DFT results

* amorphous In-Ga-Zn oxide (In:Ga:Zn = 1:2:1), O atom (bonded to 3 Ga; 2.66 Å from the defect) at an O vacancy (charge +2; the missing O was bonded to 1 In, 1 Ga and 1 Zn; nearest metals Ga at 1.9 Å, Zn at 2.1 Å, In at 3.0 Å, In at 3.1 Å and In at 3.4 Å): HSE06 on r2SCAN geometries (remark: such values missed their lab check; a learned potential made the glass; the structure isn't a minimum in HSE06; includes a lasting rearrangement of the glass) nuclear quadrupole coupling constant C_Q of ¹⁷O 6.62 MHz
* amorphous mixed oxide of indium, gallium and zinc in the atomic proportions 2:3:1, O atom (bonded to 1 In and 2 Ga; 3.95 Å from the defect) at an O vacancy holding one H (charge -1; as H on metal; the missing O was bonded to 2 In and 2 Ga; nearest metals In at 1.6 Å, In at 2.1 Å, Ga at 2.2 Å, Ga at 2.3 Å and Zn at 3.4 Å): HSE06 on r2SCAN geometries (remark: such values missed their lab check; a learned potential made the glass; metals trap two of the electrons, and in HSE06 such forms are almost never as stable as charge +1) nuclear quadrupole coupling constant C_Q of ¹⁷O 6.10 MHz